Within GW (G0W0 from PBEsol), O4SnTi [I4_1md] is found to have a theoretical electronic band gap of 3.46 eV.